| Crystal | Space group | System | Theory | Result |
|---|---|---|---|---|
| tetragonal Ga5MoSc2 | No. 107 | Zr on the Sc site (Zr(Sc)), on 1 of 8 sublattice sites | HSEsol | density of states within about 0.4 eV of the Fermi energy 0.337 states/eV per atom |
| Zr2SeTe3 | - | Hf on the Zr site (Hf(Zr)) (next to 6 Te) in a sheet, on 1 of 12 sublattice sites | OFR2 | electron work function 4.89 eV |